the gas-phase abstraction Si(CH3)3(N(CH3)2) + CF3 → Si(CH3)3(N(CH2)(CH3)) + CHF3 by PW6B95-D3(BJ)//ωB97X-D3(BJ) => ΔHr(T = 298 K) -64.0 kJ/mol
bare α-Al2O3 (0001) substrate, C atom (bonded to 3 H and C; C-C 1.54 Å) of intact adsorbed Ta(NtBu)(NEt2)3, adsorbed at a surface density of 0.73 × 10¹⁴ per cm² by HSE06 ΔSCF on r2SCAN+rVV10 geometries (remark: its lab check passed, but had no case like this; partly dissociated, with a bond stretched by over 18%) => C 1s binding energy (referenced to the vacuum level of the adsorbate-free surface, calibrated to one measured line) 290.47 eV
α-cristobalite SiO2(101) with 4.9 single silanols per nm², band of the O-H stretch of weakly hydrogen-bonded OH bonded to Si (the lower in wavenumber of 2 such; 4 modes per cell) at the reacting site after the step O-MoOCl3* + NH3 → O-MoOCl2(NH2)* + HCl (earlier: MoOCl4 binds at O-H and loses Cl as HCl), 1.6 nm² cell by r2SCAN+rVV10 (remark: such values missed their lab check in r2SCAN+rVV10; the product may have lower forms; rough for a hydrogen-bonded group) => anharmonic vibrational frequency in the Morse approximation 3502 cm⁻¹
hydroxylated m-ZrO2(-111) (4.5 bridging OH nm⁻²), reaction O-H* + Zr(NEt2)4 → O-Zr(NEt2)3* + HNEt2 (first ligand exchange), cell area 1.33 nm² by r2SCAN+rVV10 (remark: not checked against measurements; includes a rearrangement of the surface) => pre-reaction adsorption energy (negative = energetically favorable) -2.07 eV